Cu (copper) in Fm-3m, Si_Cu–S_Cu defect pair, 108-site supercell, pair separation 3.79 Å, lattice-site separation 3.57 Å, 4 common host neighbors; r²SCAN (remark: this method missed its lab check on indium's pairs in Cu and Ag); pair binding energy (positive when binding is favorable) 0.032 eV